DFT results

[MS-B86bl] indium manganese vanadium fluoride InMnVF6 [P312, no. 149]: magnetic moment = 0.78 μB/atom